Calculated properties

TiTaSi4 (C2), Sb substituting for Si (site 1 of 4), 1 in 20 by DFT (PBEsol) => substitutional energy 2.26 eV
trigonal Ga$_{6}$P$_{5}$As (No. 156), neutral antisite Ga on the P sublattice ($\mathrm{Ga_{P}}$) (site 3 of 5), 36-atom cell by DFT (PBEsol) (remark: doubtful: the moment doesn't fit the electron count, so bands are partly filled on this k-mesh) => calculated maximum gap around the Fermi energy 0.551 eV, calculated E$_{LUMO}$ − E$_{HOMO}$ 0.000 eV
Fe2CoAu (Pmmm), (110) surface, 8.7 Å film by DFT-LDA => density of states within about 0.2 eV of the Fermi energy 1.062 states/eV per atom, largest atomic spin magnetic moment 2.737 μ_B
orthorhombic Ru$_{2}$RhNiAl$_{4}$ (No. 25), neutral missing Rh atom ($\mathrm{v_{Rh}}$), 32-atom cell by DFT (PBEsol) => density of states within about 0.4 eV of the Fermi energy 0.379 states/eV per atom
stishovite (SiO2) (P42/mnm), (100) surface, 6.4 Å film by non-SCC DFTB (tight binding) => γ$_{surf}$ 0.87 J m⁻²; vs experiment: SiO2 (phase not stated): mean surface energy 0.287 J/m²
(100) tetragonal LaScSi surface (No. 139), 6.5 Å film by DFT (PBE) => density of states within about 0.2 eV of the Fermi energy 1.571 states/eV per atom
TiVP4O14 (P1) by DFT (PBE) => net spin moment 0.05 μB per atom
(11$\bar{2}$0) rhombohedral MgPbSeTe surface (No. 160), 8.5 Å film by DFT (PBE) => calculated VBM–CBM gap 1.59 eV
orthorhombic WNb$_{3}$ (No. 47), under -0.8% of biaxial strain in the (100) plane ({110} on the underlying cubic axes) by DFT (PBEsol) => density of states within about 0.4 eV of the Fermi energy 0.981 states/eV per atom
(10$\bar{1}$0) hexagonal MnNbC$_{2}$ surface (No. 194), 7.3 Å film by r2SCAN meta-GGA (remark: doubtful) => E$_{vac}$ − E$_{F}$ 4.52 eV
monoclinic ordered Cd$_{0.5}$Zn$_{0.5}$Se$_{0.5}$Te$_{0.5}$ (No. 8) by r2SCAN meta-GGA => length of lattice vector a 22.58 angstrom, cell parameter along the b axis 4.319 angstrom, c-axis lattice parameter 7.493 angstrom, lattice parameter β (conventional cell) 109.4 degrees
monoclinic TiNb$_{2}$Mo$_{4}$ (No. 8), neutral antisite Nb on the Ti sublattice ($\mathrm{Nb_{Ti}}$), 28-atom cell, from the pure elements by r2SCAN meta-GGA => E$_{f}$ -0.11 eV